{"compound": "ZnAuPtTi", "space_group": "No. 119", "method": "HSE", "remark": "doubtful: it includes the strain energy of another functional's geometry", "heat of formation [eV atom⁻¹]": -0.60}
{"compound": "Li3NaCl3Br", "space_group": "No. 221", "method": "DFT-LDA", "remark": "doubtful: it includes the strain energy of another functional's geometry", "heat of formation [eV atom⁻¹]": -1.92}